arsenic vacancy near the Al2O3/In0.5Ga0.5As(110) interface, 0.6 Å into the In0.5Ga0.5As from interface 1, the upper (110) face of In0.5Ga0.5As against Al2O3, at a site bonded to 1 Al + 2 Ga + 1 In by HSE06 (remark: one site in one model; one charge is only metastable; this method missed its lab check; includes rebonding) → vertical charge transition level above the In0.5Ga0.5As VBM (charge +2 → +1) 0.23 eV, E_relax after vertical transition (+2 → +1) 0.68 eV, configuration coordinate displacement ΔQ for the +2/+1 transition 7.5 amu^½ Å